1. Sn7S2Se2Te3 in R-3m, #166: MACE-MPA-0 (machine-learned potential) elastic modulus C44 32.77 GPa, Poisson's ratio (Voigt–Reuss–Hill average) 0.303, polycrystalline longitudinal sound velocity 3.480 km s⁻¹, transverse elastic wave velocity in the polycrystal 1.850 km s⁻¹, Debye temperature from elastic wave velocities 200.4 K
2. Ba2TiSnO6 in P4/mmm, #123, +5.4% shear strain between [001] and [110]: WC calculated E_gap 2.27 eV